Calculated properties

GaAl5P6 (space group #146) by GW (G0W0 from r2SCAN) => calculated max. energy gap near EF 2.687 eV, calculated HOMO-LUMO energy gap ΔEHL 2.687 eV